Computed values

Calculations on Zr2Zn2AlIn3 (Fmmm) with r2SCAN yield a mean interatomic distance between indium and its 12 nearest neighbouring atoms of 3.005 Å.
With r2SCAN, we obtain for orthorhombic MgZr2In (Fmmm, #69) a mean interatomic distance between indium and its 12 nearest neighbouring atoms of 3.137 Å.